Task: estimate the PBEsol result for Ga5P3Sb2 in R3m (+0.8% uniaxial strain along [11-20]) (remark: without LO-TO splitting).
Answer: maximum zone-center phonon frequency (no LO-TO splitting) 354 1/cm